First-principles data

According to DFT-PBEsol, Mo self-diffusion along the coincidence interface of Mo(110) with Ti(0001) (15:14 coincidence cell, rotation angle 0.4°, Ti strained by 1.4% and -0.6%) (remark: the same calculation in r2SCAN missed its lab check; an idealized interface; metastable, as the host can rebuild around the defect) has a formation energy of the Mo vacancy of 2.69 eV.